{"compound": "LaYMgIn", "space_group": "F-43m, no. 216", "method": "r²SCAN", "La 5d partial density of states at the Fermi level per eV per La atom": 1.09, "La 4f partial density of states at the Fermi level per eV per La atom": 0.098, "Y 4d partial density of states at the Fermi level per eV per Y atom": 1.20, "In 5s partial density of states at the Fermi level per eV per In atom": 0.026, "In 5p partial density of states at the Fermi level per eV per In atom": 0.079}
{"compound": "ScTi2Sb", "space_group": "Cmcm, no. 63", "method": "r²SCAN", "Sc 3d partial density of states at the Fermi level per eV per Sc atom": 1.29, "Ti 3d partial density of states at the Fermi level per eV per Ti atom": 0.85, "Sb 5s partial density of states at the Fermi level per eV per Sb atom": 0.004, "Sb 5p partial density of states at the Fermi level per eV per Sb atom": 0.11}
{"compound": "La6Co3Te", "space_group": "P2_1/m, no. 11", "method": "r²SCAN", "La 5d partial density of states at the Fermi level per eV per La atom": 0.74, "La 4f partial density of states at the Fermi level per eV per La atom": 0.067, "Co 3d partial density of states at the Fermi level per eV per Co atom": 0.23, "Te 5s partial density of states at the Fermi level per eV per Te atom": 0.010, "Te 5p partial density of states at the Fermi level per eV per Te atom": 0.082}
{"compound": "Sr2AgAuP2", "space_group": "P-6m2, no. 187", "method": "r²SCAN", "Sr 4d partial density of states at the Fermi level per eV per Sr atom": 0.003, "Ag 4d partial density of states at the Fermi level per eV per Ag atom": 0.004, "Au 5d partial density of states at the Fermi level per eV per Au atom": 0.008, "P 3p partial density of states at the Fermi level per eV per P atom": 0.021}